First-principles data

Task: estimate the r²SCAN result for Mo4Ta5Zn [No. 123].
Answer: ε_2^inter(3 eV) 20 and ε_2^inter(5 eV) 16

Task: estimate the r2SCAN+rVV10 result for ordered Rb0.5Na0.5AuSe [No. 38].
Answer: ΔE_hull 50 meV atom⁻¹, crystal binding energy relative to isolated atoms 3.21 eV/atom, mass per unit volume 6.38 g/cc and SOC-corrected formation energy -0.694 eV/atom